First-principles data

MgRh6Si4 [P-6m2], neutral Rh vacancy (5-fold site), calculated in a cell of 33 atoms / hybrid DFT (HSE06) / mean density of states in a window of roughly ±0.4 eV centred on EF: 0.267 states/eV per atom